DFT results

interstitial O in non-crystalline InGaZnO₄, at a site where it rests at charge 0 as a peroxide ion, with O bonded to In at 2.24 Å, In at 2.25 Å, In at 2.30 Å, and O bonded to Ga at 2.09 Å, Ga at 2.32 Å by DD-PBE0 (remark: a learned potential made the glass; not checked against measurements, and a related check on crystals missed; a single hole may be bound too weakly; one site in one model) => acceptor level (-/0) below Ec 1.39 eV, double acceptor level (2-/-) below Ec 1.57 eV, acceptor level (-/0) above Ev 1.91 eV, double acceptor level (2-/-) above Ev 1.73 eV
N on O's site in amorphous In-Ga-Zn oxide (In:Ga:Zn = 3:2:1), at an O site originally bonded to Ga at 1.85 Å, Ga at 1.97 Å, In at 2.25 Å, In at 2.63 Å by HISS (remark: a learned potential made the glass; not checked against measurements, and a related check on crystals missed; a single hole may be bound too weakly; one site in one model; includes a lasting rearrangement of the glass) => acceptor level (-/0) below Ec 1.50 eV, acceptor level (-/0) above Ev 1.94 eV
N on O's site in amorphous In-Ga-Zn oxide (In:Ga:Zn = 2:1:3), at an O site originally bonded to Ga at 1.89 Å, In at 2.09 Å, In at 2.19 Å by DD-PBE0 (remark: a learned potential made the glass; not checked against measurements, and a related check on crystals missed; a single hole may be bound too weakly; one site in one model; may include the glass's own relaxation) => donor level (0/+) below Ec 0.67 eV, acceptor level (-/0) below Ec 0.61 eV, donor level (0/+) above Ev 2.22 eV, acceptor level (-/0) above Ev 2.29 eV
fluorine incorporated in place of oxygen in an amorphous oxide of In, Ga and Zn in the atomic ratio 1:3:6, parent site O, CN = 4: Ga (1.83 Å), Zn (1.94, 1.94, 2.40 Å) by HISS (remark: a learned potential made the glass; not checked against measurements; one site in one model) => transition level (-/+) below Ec -0.26 eV
silver ad-atom on a free-standing single sheet of hexagonal BN by r2SCAN+rVV10 (remark: the conduction band edge is a weakly bound state; such values missed their lab check) => donor level (0/+) below Ec 4.70 eV, acceptor level (-/0) below Ec 1.04 eV
oxygen vacancy in amorphous In–Zn–O (In:Zn = 1:1), 162-atom model no. 7 by HSE06 (remark: a learned potential made the glass; not checked against measurements; the RPA puts such levels lower in energy) => energy of the conduction band minimum relative to the (+2/0) transition level, between each charge state's most favourable site -0.48 eV